Relaxed structures from a DFT study of the etch step (*O)SiF2(CH3) + HCl(g) → *OH + SiClF2(CH3)(g) (HCl breaking the last Si-O back bond) on α-cristobalite SiO2(101) with 4.9 single silanols per nm²

They can include metastable forms, forms that only their symmetry keeps from distorting, and reference structures, such as a clean host or a free molecule. Many lattices were held, and may come from another functional. Learned potentials proposed many of the starting structures, and made any amorphous part.

A slab (1 C, 1 Cl, 2 F, 19 H, 64 O and 33 Si atoms), relaxed in r2SCAN+rVV10 with the first 40 atoms held:
120
Lattice="12.8567 0 0 -2.0524 12.6918 0 0 0 25" pbc="T T F"
H 7.08 2.814 6
H 3.353 5.987 6
H -0.375 9.16 6
H 8.755 12.333 6
H 1.73 0.184 6.474
H 10.859 3.357 6.474
H 7.132 6.53 6.474
H 3.405 9.703 6.474
O 5.86 1.102 7.332
O 2.133 4.275 7.332
O 11.262 7.448 7.332
O 7.535 10.621 7.332
Si 6.589 2.542 7.355
Si 2.862 5.715 7.355
Si -0.866 8.888 7.355
Si 8.264 12.061 7.355
Si 2.254 0.295 7.843
O 9.267 0.518 7.774
Si 11.383 3.467 7.843
O 5.539 3.691 7.774
Si 7.656 6.64 7.843
O 1.812 6.864 7.774
Si 3.929 9.813 7.843
O 10.941 10.037 7.774
O 0 2.816 7.898
O 9.129 5.989 7.898
O 5.402 9.162 7.898
O 1.675 12.335 7.898
Si 5.232 0.017 8.345
O 2.383 1.84 8.29
Si 1.505 3.19 8.345
O 11.512 5.013 8.29
Si 10.634 6.363 8.345
O 7.785 8.186 8.29
Si 6.907 9.536 8.345
O 4.058 11.358 8.29
O 7.806 2.577 8.414
O 4.078 5.75 8.414
O 0.351 8.923 8.414
O 9.481 12.096 8.414
Si 9.109 1.721 8.85
Si 10.776 11.239 8.846
O 10.41 2.676 8.866
Si 5.379 4.893 8.854
O 6.681 5.848 8.865
Si 1.647 8.064 8.855
O 2.954 9.017 8.867
O -0.771 12.188 8.868
O 5.261 0.643 9.832
O 1.542 3.822 9.828
O 10.699 7.009 9.814
O 6.902 10.143 9.851
O 1.422 7.497 10.35
O 10.515 10.68 10.335
O 8.937 1.148 10.351
O 5.2 4.314 10.354
O 0.159 2.083 11.223
O 9.237 5.308 11.178
Si 10.017 6.727 11.24
Si 4.628 0.369 11.287
Si 0.895 3.527 11.271
O 5.5 8.486 11.335
Si 6.303 9.89 11.333
O 1.816 11.63 11.269
O 3.59 1.553 11.648
O -0.155 4.699 11.629
O 8.99 7.926 11.554
O 5.309 11.102 11.739
Si 11.076 10.812 11.843
Si 9.457 1.36 11.871
Si 5.701 4.506 11.885
Si 1.93 7.644 11.881
O -0.307 10.163 11.907
O 3.403 7.01 12.027
O 10.921 0.72 12.096
O 7.182 3.899 12.1
O 9.582 2.924 12.256
Si 8.725 4.291 12.339
O 5.795 6.061 12.3
O 2.047 9.196 12.331
Si 1.197 10.565 12.332
O -1.619 12.361 12.301
O 5.805 0.412 12.395
Si 12.47 1.064 12.367
O 2.055 3.545 12.399
O 11.169 6.726 12.374
Si 4.917 7.416 12.412
O 7.489 9.885 12.437
O 8.412 0.601 12.84
Si 3.389 2.71 12.769
O 4.674 3.685 12.832
Si -0.383 5.85 12.751
O 0.901 6.828 12.83
Si 8.813 9.002 12.755
O 10.075 10.016 12.826
Si 5.092 12.297 12.803
O -0.188 1.768 13.825
O 8.938 5.018 13.785
O 1.29 11.188 13.831
O 4.918 8.024 13.909
H 0.889 12.05 13.984
H 9.837 4.971 14.146
H 0.702 1.734 14.201
O 3.054 2.033 14.212
O -0.761 5.152 14.174
H 8.727 7.269 14.169
O 8.605 8.227 14.157
O 4.886 11.705 14.298
H -0.39 4.28 14.354
H 5.737 8.186 14.393
H 3.781 1.658 14.726
H 2.999 9.658 15.34
H 6.664 10.509 15.298
F 4.983 0.356 15.372
Si 3.983 11.861 15.637
C 3.156 10.332 16.184
Cl 6.728 9.697 16.291
H 2.183 10.558 16.626
F 4.918 12.461 16.765
H 3.77 9.819 16.926

A slab (1 C, 1 Cl, 2 F, 19 H, 64 O and 33 Si atoms), relaxed in r2SCAN+rVV10 with the first 40 atoms held:
120
Lattice="12.8567 0 0 -2.0524 12.6918 0 0 0 25" pbc="T T F"
H 7.08 2.814 6
H 3.353 5.987 6
H -0.375 9.16 6
H 8.755 12.333 6
H 1.73 0.184 6.474
H 10.859 3.357 6.474
H 7.132 6.53 6.474
H 3.405 9.703 6.474
O 5.86 1.102 7.332
O 2.133 4.275 7.332
O 11.262 7.448 7.332
O 7.535 10.621 7.332
Si 6.589 2.542 7.355
Si 2.862 5.715 7.355
Si -0.866 8.888 7.355
Si 8.264 12.061 7.355
Si 2.254 0.295 7.843
O 9.267 0.518 7.774
Si 11.383 3.467 7.843
O 5.539 3.691 7.774
Si 7.656 6.64 7.843
O 1.812 6.864 7.774
Si 3.929 9.813 7.843
O 10.941 10.037 7.774
O 0 2.816 7.898
O 9.129 5.989 7.898
O 5.402 9.162 7.898
O 1.675 12.335 7.898
Si 5.232 0.017 8.345
O 2.383 1.84 8.29
Si 1.505 3.19 8.345
O 11.512 5.013 8.29
Si 10.634 6.363 8.345
O 7.785 8.186 8.29
Si 6.907 9.536 8.345
O 4.058 11.358 8.29
O 7.806 2.577 8.414
O 4.078 5.75 8.414
O 0.351 8.923 8.414
O 9.481 12.096 8.414
Si 9.111 1.724 8.843
Si 10.774 11.235 8.849
O 10.41 2.679 8.866
Si 5.379 4.894 8.854
O 6.681 5.85 8.864
Si 1.647 8.064 8.855
O 2.954 9.018 8.867
O -0.772 12.185 8.868
O 1.546 3.82 9.831
O 10.672 7.023 9.812
O 6.935 10.152 9.84
O 5.251 0.612 9.852
O 8.941 1.151 10.346
O 1.424 7.489 10.346
O 10.501 10.654 10.327
O 5.207 4.322 10.356
O 0.15 2.106 11.236
O 9.216 5.343 11.189
Si 10.003 6.758 11.249
Si 4.591 0.363 11.304
Si 0.901 3.541 11.281
O 5.487 8.506 11.299
Si 6.302 9.897 11.296
O 1.779 11.634 11.321
O -0.145 4.722 11.629
O 8.976 7.951 11.597
O 5.308 11.138 11.635
O 3.608 1.584 11.665
Si 11.057 10.803 11.839
Si 9.477 1.394 11.854
Si 5.703 4.53 11.886
Si 1.928 7.659 11.878
O -0.342 10.12 11.909
O 3.404 7.027 12.03
O 10.921 0.739 12.104
O 7.18 3.917 12.114
O 9.587 2.953 12.233
O -1.625 12.36 12.238
Si 8.723 4.316 12.347
O 5.802 6.09 12.287
O 2.042 9.213 12.306
O 5.773 0.371 12.435
Si 12.483 1.061 12.367
O 2.058 3.561 12.413
O 11.167 6.745 12.371
Si 4.918 7.441 12.395
O 7.446 9.923 12.439
Si 1.141 10.558 12.371
Si -0.383 5.872 12.75
Si 5.111 12.325 12.691
O 8.401 0.638 12.811
Si 3.396 2.736 12.794
O 4.672 3.725 12.835
O 0.902 6.848 12.833
Si 8.773 9.043 12.783
O 10.036 10.051 12.838
O -0.157 1.725 13.836
O 8.95 5.015 13.801
O 1.033 11.178 13.849
O 4.935 8.091 13.874
H 0.712 1.6 14.24
O 3.093 2.083 14.248
H 9.853 4.968 14.152
O -0.77 5.182 14.173
O 8.489 8.305 14.193
O 5.068 11.571 14.213
H 8.722 7.373 14.275
H 1.77 11.633 14.283
H -0.336 4.353 14.404
H 5.746 8.255 14.37
H 5.884 11.025 14.445
H 3.781 1.565 14.684
F 3.053 12.465 15.115
H 3.192 9.296 15.447
Si 4.213 11.465 15.811
C 3.11 10.055 16.232
Cl 6.132 10.23 16.214
H 2.066 10.36 16.316
F 4.671 12.558 16.863
H 3.443 9.59 17.161

A slab (1 C, 1 Cl, 2 F, 19 H, 64 O and 33 Si atoms), relaxed in r2SCAN+rVV10 with the first 40 atoms held:
120
Lattice="12.8567 0 0 -2.0524 12.6918 0 0 0 25" pbc="T T F"
H 7.08 2.814 6
H 3.353 5.987 6
H -0.375 9.16 6
H 8.755 12.333 6
H 1.73 0.184 6.474
H 10.859 3.357 6.474
H 7.132 6.53 6.474
H 3.405 9.703 6.474
O 5.86 1.102 7.332
O 2.133 4.275 7.332
O 11.262 7.448 7.332
O 7.535 10.621 7.332
Si 6.589 2.542 7.355
Si 2.862 5.715 7.355
Si -0.866 8.888 7.355
Si 8.264 12.061 7.355
Si 2.254 0.295 7.843
O 9.267 0.518 7.774
Si 11.383 3.467 7.843
O 5.539 3.691 7.774
Si 7.656 6.64 7.843
O 1.812 6.864 7.774
Si 3.929 9.813 7.843
O 10.941 10.037 7.774
O 0 2.816 7.898
O 9.129 5.989 7.898
O 5.402 9.162 7.898
O 1.675 12.335 7.898
Si 5.232 0.017 8.345
O 2.383 1.84 8.29
Si 1.505 3.19 8.345
O 11.512 5.013 8.29
Si 10.634 6.363 8.345
O 7.785 8.186 8.29
Si 6.907 9.536 8.345
O 4.058 11.358 8.29
O 7.806 2.577 8.414
O 4.078 5.75 8.414
O 0.351 8.923 8.414
O 9.481 12.096 8.414
Si 9.111 1.724 8.844
Si 10.774 11.235 8.849
O 10.41 2.678 8.866
Si 5.379 4.894 8.854
O 6.681 5.85 8.864
Si 1.647 8.064 8.855
O 2.954 9.018 8.866
O -0.773 12.185 8.868
O 1.545 3.819 9.831
O 10.671 7.023 9.813
O 6.937 10.153 9.839
O 5.25 0.613 9.852
O 8.939 1.15 10.345
O 1.426 7.49 10.347
O 10.503 10.652 10.327
O 5.207 4.322 10.356
O 0.147 2.109 11.237
O 9.216 5.342 11.191
Si 10.003 6.758 11.25
Si 4.59 0.364 11.302
Si 0.899 3.543 11.282
O 5.487 8.505 11.294
Si 6.301 9.897 11.294
O 1.776 11.636 11.318
O -0.144 4.726 11.629
O 8.976 7.952 11.598
O 5.306 11.137 11.631
O 3.607 1.586 11.664
Si 11.058 10.804 11.839
Si 9.475 1.391 11.854
Si 5.703 4.53 11.887
Si 1.93 7.661 11.878
O -0.342 10.121 11.915
O 3.405 7.03 12.033
O 10.92 0.737 12.103
O 7.18 3.916 12.113
O 9.586 2.951 12.233
O -1.625 12.361 12.237
Si 8.723 4.314 12.348
O 5.803 6.09 12.287
O 2.044 9.216 12.305
O 5.772 0.371 12.433
Si 12.481 1.061 12.367
O 2.058 3.562 12.413
O 11.167 6.747 12.371
Si 4.921 7.442 12.394
O 7.444 9.923 12.437
Si 1.143 10.56 12.371
Si 5.109 12.323 12.689
O 8.4 0.634 12.811
Si 3.395 2.737 12.794
O 4.672 3.725 12.835
Si -0.382 5.874 12.75
O 0.903 6.851 12.833
Si 8.771 9.044 12.783
O 10.034 10.052 12.838
O -0.161 1.723 13.837
O 8.951 5.012 13.802
O 4.946 8.096 13.871
O 1.039 11.181 13.85
H 0.707 1.595 14.243
O 3.092 2.084 14.248
H 9.853 4.961 14.154
O -0.77 5.186 14.174
O 8.482 8.309 14.192
O 5.057 11.564 14.208
H 8.738 7.383 14.288
H 1.776 11.64 14.28
H -0.325 4.366 14.415
H 5.762 8.242 14.366
H 5.869 11.014 14.446
H 3.779 1.564 14.682
F 3.052 12.483 15.114
H 3.213 9.304 15.504
Si 4.215 11.49 15.814
Cl 6.129 10.247 16.221
C 3.113 10.088 16.263
H 2.065 10.387 16.322
F 4.691 12.597 16.844
H 3.435 9.655 17.211

A slab (1 C, 1 Cl, 2 F, 19 H, 64 O and 33 Si atoms), relaxed in r2SCAN+rVV10 with the first 40 atoms held:
120
Lattice="12.8567 0 0 -2.0524 12.6918 0 0 0 25" pbc="T T F"
H 7.08 2.814 6
H 3.353 5.987 6
H -0.375 9.16 6
H 8.755 12.333 6
H 1.73 0.184 6.474
H 10.859 3.357 6.474
H 7.132 6.53 6.474
H 3.405 9.703 6.474
O 5.86 1.102 7.332
O 2.133 4.275 7.332
O 11.262 7.448 7.332
O 7.535 10.621 7.332
Si 6.589 2.542 7.355
Si 2.862 5.715 7.355
Si -0.866 8.888 7.355
Si 8.264 12.061 7.355
Si 2.254 0.295 7.843
O 9.267 0.518 7.774
Si 11.383 3.467 7.843
O 5.539 3.691 7.774
Si 7.656 6.64 7.843
O 1.812 6.864 7.774
Si 3.929 9.813 7.843
O 10.941 10.037 7.774
O 0 2.816 7.898
O 9.129 5.989 7.898
O 5.402 9.162 7.898
O 1.675 12.335 7.898
Si 5.232 0.017 8.345
O 2.383 1.84 8.29
Si 1.505 3.19 8.345
O 11.512 5.013 8.29
Si 10.634 6.363 8.345
O 7.785 8.186 8.29
Si 6.907 9.536 8.345
O 4.058 11.358 8.29
O 7.806 2.577 8.414
O 4.078 5.75 8.414
O 0.351 8.923 8.414
O 9.481 12.096 8.414
Si 9.107 1.719 8.856
O 10.408 2.676 8.865
Si 5.379 4.894 8.853
O 6.682 5.849 8.865
Si 1.651 8.064 8.852
O 2.952 9.022 8.865
Si 10.779 11.237 8.854
O -0.773 12.192 8.866
O 5.227 0.642 9.838
O 1.518 3.837 9.819
O 10.655 7.01 9.821
O 6.943 10.184 9.818
O 1.458 7.474 10.344
O 10.571 10.66 10.348
O 8.92 1.155 10.359
O 5.193 4.335 10.358
O 0.06 2.17 11.237
O 9.19 5.349 11.229
O 5.429 8.544 11.205
Si 6.24 9.947 11.242
Si 4.562 0.431 11.294
Si 0.834 3.595 11.255
Si 9.971 6.769 11.256
O 1.697 11.721 11.302
O 5.236 11.173 11.546
O 3.585 1.67 11.638
O -0.192 4.802 11.577
O 8.947 7.976 11.578
Si 9.381 1.37 11.9
Si 5.659 4.571 11.893
Si 1.915 7.703 11.882
Si 11.033 10.867 11.888
O -0.362 10.234 12.133
O 10.852 0.767 12.164
O 7.124 3.957 12.163
O 3.39 7.106 12.152
O 2.025 9.273 12.232
O 9.49 2.936 12.278
O 5.781 6.142 12.256
O -1.694 12.434 12.258
O 5.73 0.419 12.419
Si 12.406 1.133 12.385
O 1.992 3.638 12.38
Si 8.675 4.324 12.384
O 11.125 6.794 12.391
Si 4.933 7.511 12.36
O 7.38 9.948 12.39
Si 1.175 10.638 12.4
Si -0.413 5.92 12.733
Si 8.707 9.087 12.736
Si 5.015 12.256 12.733
O 8.32 0.583 12.837
Si 3.326 2.81 12.767
O 4.595 3.811 12.845
O 0.862 6.913 12.826
O 9.969 10.092 12.833
O -0.197 1.82 13.841
O 8.921 5.03 13.835
O 5.174 8.234 13.809
O 1.34 11.241 13.898
O -0.768 5.191 14.146
H 6.083 8.18 14.142
O 8.353 8.345 14.143
H 4.973 10.513 14.121
O 4.745 11.453 14.128
H 0.711 1.768 14.178
O 2.949 2.165 14.206
H 9.831 4.986 14.165
H 2.226 11.524 14.157
H -0.376 4.325 14.314
H 8.708 7.458 14.281
H 3.592 1.603 14.655
F 4.936 0.584 15.438
H 3.903 10.48 16.465
Si 5.603 0.175 16.837
Cl 7.516 0.814 16.812
H 2.262 10.825 17.04
C 3.318 11.085 17.157
F 4.811 1.036 17.901
H 3.62 10.839 18.178

A slab (1 C, 1 Cl, 2 F, 19 H, 64 O and 33 Si atoms), relaxed in r2SCAN+rVV10 with the first 40 atoms held:
120
Lattice="12.8567 0 0 -2.0524 12.6918 0 0 0 25" pbc="T T F"
H 7.08 2.814 6
H 3.353 5.987 6
H -0.375 9.16 6
H 8.755 12.333 6
H 1.73 0.184 6.474
H 10.859 3.357 6.474
H 7.132 6.53 6.474
H 3.405 9.703 6.474
O 5.86 1.102 7.332
O 2.133 4.275 7.332
O 11.262 7.448 7.332
O 7.535 10.621 7.332
Si 6.589 2.542 7.355
Si 2.862 5.715 7.355
Si -0.866 8.888 7.355
Si 8.264 12.061 7.355
Si 2.254 0.295 7.843
O 9.267 0.518 7.774
Si 11.383 3.467 7.843
O 5.539 3.691 7.774
Si 7.656 6.64 7.843
O 1.812 6.864 7.774
Si 3.929 9.813 7.843
O 10.941 10.037 7.774
O 0 2.816 7.898
O 9.129 5.989 7.898
O 5.402 9.162 7.898
O 1.675 12.335 7.898
Si 5.232 0.017 8.345
O 2.383 1.84 8.29
Si 1.505 3.19 8.345
O 11.512 5.013 8.29
Si 10.634 6.363 8.345
O 7.785 8.186 8.29
Si 6.907 9.536 8.345
O 4.058 11.358 8.29
O 7.806 2.577 8.414
O 4.078 5.75 8.414
O 0.351 8.923 8.414
O 9.481 12.096 8.414
Si 9.102 1.722 8.838
O 10.411 2.669 8.87
Si 5.38 4.892 8.853
O 6.681 5.85 8.864
Si 1.651 8.066 8.858
O 2.955 9.02 8.866
Si 10.776 11.238 8.853
O -0.773 12.189 8.868
O 5.268 0.642 9.833
O 1.554 3.804 9.837
O 10.68 7.012 9.819
O 6.926 10.17 9.829
O 8.86 1.139 10.326
O 5.215 4.302 10.347
O 10.53 10.678 10.347
O 1.457 7.512 10.365
O 9.268 5.299 11.205
Si 4.631 0.383 11.29
O 0.179 2.107 11.287
Si 0.941 3.538 11.304
Si 10.03 6.728 11.262
O 5.517 8.503 11.286
Si 6.306 9.911 11.293
O 1.806 11.652 11.268
O 3.61 1.58 11.642
O -0.098 4.729 11.638
O 8.991 7.908 11.62
O 5.297 11.124 11.655
Si 9.444 1.341 11.811
Si 5.722 4.516 11.874
Si 1.958 7.681 11.9
Si 11.071 10.825 11.866
O 10.894 0.66 11.951
O -0.305 10.199 11.955
O 7.199 3.898 12.101
O 3.434 7.063 12.084
O 9.589 2.889 12.23
O 5.833 6.08 12.243
Si 8.746 4.269 12.348
O 2.054 9.236 12.343
O -1.666 12.373 12.325
O 5.82 0.413 12.396
Si 12.411 1.065 12.353
O 2.102 3.556 12.428
O 11.196 6.734 12.381
Si 4.972 7.44 12.394
O 7.492 9.938 12.39
Si 1.203 10.609 12.358
O 8.435 0.574 12.84
Si 3.442 2.714 12.797
O 4.692 3.734 12.837
Si -0.345 5.872 12.76
O 0.925 6.867 12.846
Si 8.781 9.037 12.767
O 10.074 10.007 12.844
Si 5.092 12.268 12.766
O 12.493 1.808 13.798
O 8.978 4.942 13.813
O 1.256 11.36 13.796
O 5.1 8.06 13.883
H 9.891 4.923 14.141
O -0.717 5.168 14.182
H 5.985 8.206 14.24
O 8.428 8.327 14.184
O 4.955 11.615 14.231
H 2.973 1.128 14.282
O 3.34 2.02 14.256
H 8.734 7.422 14.32
H 9.37 0.423 14.439
H -0.282 4.329 14.377
H 11.961 1.418 14.507
H 1.729 10.952 14.534
Cl 10.066 0.431 15.54
H 5.384 1.206 15.624
Si 4.397 11.71 15.741
F 3.061 10.83 15.808
C 6.108 0.724 16.288
H 7.026 1.318 16.281
F 5.418 10.957 16.677
H 5.705 0.74 17.303

A slab (1 C, 1 Cl, 2 F, 19 H, 64 O and 33 Si atoms), relaxed in r2SCAN+rVV10 with the first 40 atoms held:
120
Lattice="12.8567 0 0 -2.0524 12.6918 0 0 0 25" pbc="T T F"
H 7.08 2.814 6
H 3.353 5.987 6
H -0.375 9.16 6
H 8.755 12.333 6
H 1.73 0.184 6.474
H 10.859 3.357 6.474
H 7.132 6.53 6.474
H 3.405 9.703 6.474
O 5.86 1.102 7.332
O 2.133 4.275 7.332
O 11.262 7.448 7.332
O 7.535 10.621 7.332
Si 6.589 2.542 7.355
Si 2.862 5.715 7.355
Si -0.866 8.888 7.355
Si 8.264 12.061 7.355
Si 2.254 0.295 7.843
O 9.267 0.518 7.774
Si 11.383 3.467 7.843
O 5.539 3.691 7.774
Si 7.656 6.64 7.843
O 1.812 6.864 7.774
Si 3.929 9.813 7.843
O 10.941 10.037 7.774
O 0 2.816 7.898
O 9.129 5.989 7.898
O 5.402 9.162 7.898
O 1.675 12.335 7.898
Si 5.232 0.017 8.345
O 2.383 1.84 8.29
Si 1.505 3.19 8.345
O 11.512 5.013 8.29
Si 10.634 6.363 8.345
O 7.785 8.186 8.29
Si 6.907 9.536 8.345
O 4.058 11.358 8.29
O 7.806 2.577 8.414
O 4.078 5.75 8.414
O 0.351 8.923 8.414
O 9.481 12.096 8.414
Si 9.106 1.722 8.847
O 10.41 2.675 8.866
Si 5.377 4.89 8.854
O 6.679 5.847 8.866
Si 1.651 8.067 8.859
O 2.956 9.02 8.866
Si 10.776 11.238 8.852
O -0.772 12.187 8.867
O 5.278 0.635 9.836
O 1.54 3.838 9.82
O 10.661 7.01 9.821
O 6.917 10.167 9.83
O 8.916 1.153 10.349
O 5.184 4.29 10.343
O 10.529 10.676 10.345
O 1.456 7.527 10.372
O 0.132 2.119 11.207
O 9.19 5.336 11.204
O 1.79 11.642 11.247
Si 4.621 0.371 11.282
Si 0.883 3.556 11.26
Si 9.984 6.749 11.256
O 5.483 8.509 11.283
Si 6.272 9.922 11.285
O 3.592 1.571 11.609
O -0.16 4.741 11.603
O 8.965 7.949 11.605
O 5.266 11.141 11.626
Si 9.43 1.383 11.864
Si 5.66 4.498 11.879
Si 1.921 7.693 11.919
Si 11.054 10.843 11.867
O -0.326 10.213 11.988
O 10.896 0.766 12.108
O 7.141 3.9 12.12
O 3.397 7.087 12.136
O 5.769 6.065 12.238
O 9.533 2.941 12.261
O -1.664 12.399 12.288
O 5.781 0.398 12.419
Si 12.45 1.109 12.366
O 2.047 3.58 12.382
Si 8.679 4.311 12.357
O 11.145 6.741 12.382
Si 4.946 7.446 12.394
O 2.017 9.245 12.38
O 7.45 9.958 12.393
Si 1.185 10.629 12.365
Si -0.397 5.869 12.745
O 8.405 0.579 12.839
Si 3.355 2.699 12.751
O 4.626 3.698 12.834
O 0.874 6.865 12.837
Si 8.75 9.069 12.76
O 10.043 10.038 12.839
Si 5.075 12.267 12.767
O -0.184 1.842 13.805
O 8.899 5.02 13.81
O 1.269 11.425 13.781
O 5.154 8.063 13.88
H 3.284 1.042 14.247
H 0.707 1.772 14.178
O 3.003 1.963 14.161
H 9.801 4.97 14.161
O -0.759 5.141 14.157
H 6.072 8.183 14.164
O 8.388 8.338 14.17
O 4.951 11.559 14.205
H -0.424 4.245 14.29
H 8.692 7.429 14.284
H 7.593 12.546 14.326
H 1.763 11.047 14.521
Cl 8.346 12.071 15.258
F 3.05 10.912 15.815
Si 4.614 11.272 15.75
H 6.617 9.968 16.227
H 5.15 8.964 16.257
C 5.57 9.933 16.534
F 4.737 12.637 16.54
H 5.527 10.031 17.622

A slab (1 C, 1 Cl, 2 F, 19 H, 64 O and 33 Si atoms), relaxed in r2SCAN+rVV10 with the first 40 atoms held:
120
Lattice="12.8567 0 0 -2.0524 12.6918 0 0 0 25" pbc="T T F"
H 7.08 2.814 6
H 3.353 5.987 6
H -0.375 9.16 6
H 8.755 12.333 6
H 1.73 0.184 6.474
H 10.859 3.357 6.474
H 7.132 6.53 6.474
H 3.405 9.703 6.474
O 5.86 1.102 7.332
O 2.133 4.275 7.332
O 11.262 7.448 7.332
O 7.535 10.621 7.332
Si 6.589 2.542 7.355
Si 2.862 5.715 7.355
Si -0.866 8.888 7.355
Si 8.264 12.061 7.355
Si 2.254 0.295 7.843
O 9.267 0.518 7.774
Si 11.383 3.467 7.843
O 5.539 3.691 7.774
Si 7.656 6.64 7.843
O 1.812 6.864 7.774
Si 3.929 9.813 7.843
O 10.941 10.037 7.774
O 0 2.816 7.898
O 9.129 5.989 7.898
O 5.402 9.162 7.898
O 1.675 12.335 7.898
Si 5.232 0.017 8.345
O 2.383 1.84 8.29
Si 1.505 3.19 8.345
O 11.512 5.013 8.29
Si 10.634 6.363 8.345
O 7.785 8.186 8.29
Si 6.907 9.536 8.345
O 4.058 11.358 8.29
O 7.806 2.577 8.414
O 4.078 5.75 8.414
O 0.351 8.923 8.414
O 9.481 12.096 8.414
Si 9.106 1.72 8.848
Si 10.778 11.24 8.845
O 10.408 2.676 8.866
Si 5.375 4.888 8.853
O 6.679 5.844 8.867
Si 1.653 8.067 8.859
O 2.957 9.021 8.866
O -0.771 12.189 8.867
O 5.295 0.648 9.829
O 1.551 3.843 9.816
O 10.626 6.995 9.835
O 6.921 10.171 9.827
O 8.932 1.127 10.343
O 5.158 4.278 10.333
O 10.539 10.672 10.335
O 1.47 7.53 10.375
O 0.138 2.132 11.198
O 1.858 11.616 11.223
Si 4.657 0.359 11.276
Si 0.904 3.559 11.261
O 9.237 5.317 11.299
Si 10.013 6.737 11.307
O 5.571 8.462 11.294
Si 6.313 9.898 11.293
O 3.604 1.532 11.62
O -0.126 4.745 11.62
O 8.991 7.925 11.708
O 5.268 11.079 11.66
Si -1.743 10.859 11.834
Si 9.463 1.341 11.855
Si 5.68 4.445 11.858
Si 1.968 7.687 11.913
O -0.275 10.207 11.929
O 7.155 3.813 12.022
O 10.934 0.722 12.092
O 3.449 7.081 12.1
O 5.808 6.006 12.239
O -1.588 12.416 12.243
Si 12.483 1.1 12.346
O 9.557 2.894 12.255
Si 1.229 10.617 12.339
O 5.825 0.393 12.405
O 2.075 3.559 12.375
Si 8.669 4.243 12.379
O 11.213 6.756 12.389
Si 5.003 7.395 12.385
O 2.065 9.236 12.387
O 7.511 9.976 12.374
O 8.459 0.509 12.832
Si 3.373 2.67 12.753
O 4.655 3.653 12.833
Si -0.342 5.874 12.766
O 0.939 6.86 12.846
Si 8.821 9.115 12.79
O 10.112 10.085 12.836
Si 5.1 12.239 12.768
O 1.265 11.427 13.748
O -0.165 1.807 13.8
O 8.721 4.844 13.878
O 5.205 7.994 13.882
H 3.267 1.01 14.235
H 0.734 1.765 14.159
O 3.01 1.94 14.163
H 9.575 5.1 14.243
O -0.669 5.163 14.188
H 6.114 7.987 14.211
O 4.949 11.568 14.226
H 7.691 12.309 14.248
H -0.414 4.239 14.293
O 8.555 8.448 14.251
H 1.772 11.088 14.498
H 8.719 9.029 15.001
Cl 8.373 11.914 15.27
F 2.987 11.113 15.834
Si 4.575 11.344 15.769
H 5.043 8.996 16.131
H 6.481 9.994 16.444
F 6.865 0.003 16.554
C 5.399 9.931 16.569
H 5.177 9.924 17.64

A slab (1 C, 1 Cl, 2 F, 19 H, 64 O and 33 Si atoms), relaxed in r2SCAN+rVV10 with the first 40 atoms held:
120
Lattice="12.8567 0 0 -2.0524 12.6918 0 0 0 25" pbc="T T F"
H 7.08 2.814 6
H 3.353 5.987 6
H -0.375 9.16 6
H 8.755 12.333 6
H 1.73 0.184 6.474
H 10.859 3.357 6.474
H 7.132 6.53 6.474
H 3.405 9.703 6.474
O 5.86 1.102 7.332
O 2.133 4.275 7.332
O 11.262 7.448 7.332
O 7.535 10.621 7.332
Si 6.589 2.542 7.355
Si 2.862 5.715 7.355
Si -0.866 8.888 7.355
Si 8.264 12.061 7.355
Si 2.254 0.295 7.843
O 9.267 0.518 7.774
Si 11.383 3.467 7.843
O 5.539 3.691 7.774
Si 7.656 6.64 7.843
O 1.812 6.864 7.774
Si 3.929 9.813 7.843
O 10.941 10.037 7.774
O 0 2.816 7.898
O 9.129 5.989 7.898
O 5.402 9.162 7.898
O 1.675 12.335 7.898
Si 5.232 0.017 8.345
O 2.383 1.84 8.29
Si 1.505 3.19 8.345
O 11.512 5.013 8.29
Si 10.634 6.363 8.345
O 7.785 8.186 8.29
Si 6.907 9.536 8.345
O 4.058 11.358 8.29
O 7.806 2.577 8.414
O 4.078 5.75 8.414
O 0.351 8.923 8.414
O 9.481 12.096 8.414
Si 9.108 1.721 8.849
Si 10.775 11.238 8.85
O 10.41 2.676 8.865
Si 5.379 4.892 8.852
O 6.681 5.849 8.865
Si 1.65 8.065 8.857
O 2.953 9.021 8.867
O -0.771 12.187 8.869
O 5.259 0.641 9.83
O 1.545 3.813 9.834
O 10.689 7.015 9.814
O 6.899 10.16 9.838
O 5.197 4.306 10.347
O 10.512 10.681 10.341
O 8.93 1.153 10.351
O 1.452 7.499 10.358
O 0.139 2.094 11.233
O 9.222 5.325 11.179
Si 10.007 6.742 11.242
Si 4.609 0.388 11.28
Si 0.89 3.53 11.277
O 5.473 8.52 11.316
Si 6.279 9.923 11.311
O 1.779 11.659 11.278
O 3.582 1.59 11.614
O -0.148 4.716 11.623
O 8.983 7.94 11.57
O 5.289 11.145 11.692
Si 9.439 1.375 11.872
Si 5.695 4.52 11.875
Si 1.931 7.667 11.899
O -0.327 10.175 11.938
Si 11.055 10.818 11.858
O 10.898 0.729 12.105
O 7.172 3.91 12.108
O 3.403 7.048 12.109
O 9.575 2.94 12.249
Si 8.716 4.305 12.34
O 5.795 6.081 12.256
O 2.033 9.224 12.332
Si 1.179 10.59 12.346
O -1.643 12.37 12.307
O 5.777 0.437 12.396
Si 12.447 1.072 12.374
O 2.039 3.538 12.422
O 11.161 6.733 12.375
Si 4.937 7.445 12.413
O 7.467 9.918 12.407
Si -0.386 5.861 12.748
O 8.38 0.633 12.837
Si 3.391 2.72 12.762
O 4.661 3.715 12.829
O 0.889 6.85 12.833
Si 8.772 9.03 12.755
O 10.05 10.022 12.841
Si 5.071 12.316 12.783
O -0.213 1.777 13.833
O 8.931 5.03 13.787
O 1.29 11.201 13.848
O 5.06 8.046 13.912
H 0.939 12.083 14.01
H 9.832 4.985 14.143
O 8.481 8.251 14.149
H 0.667 1.714 14.224
O 3.103 2.001 14.197
O -0.758 5.153 14.168
H 8.682 7.306 14.176
H 5.938 8.277 14.241
H -0.402 4.271 14.328
O 4.853 11.69 14.253
H 3.85 1.664 14.709
H 2.714 9.772 15.439
F 5.001 0.241 15.527
Si 4.055 11.777 15.644
Cl 7.557 10.387 16.12
C 3.363 10.194 16.207
H 4.171 9.485 16.4
H 6.947 11.402 16.615
F 5.063 12.364 16.734
H 2.784 10.322 17.125
